DFT results

Compound & Symmetry & Functional & Result \\
\hline
strontium magnesium oxide (Sr5MgO6) & C2/m, #12 & DFT (r2SCAN) & calculated electronic band gap 3.9 eV \\
Sc-Cd-Pt compound ScCdPt4 & F-43m, #216 & DFT (PBEsol) & Poisson's ratio νH in the Hill approximation 0.326; longitudinal sound speed in the polycrystalline material 4.441 km/s; polycrystalline shear wave velocity 2.256 km/s; elastic Debye temperature θD 292.2 K \\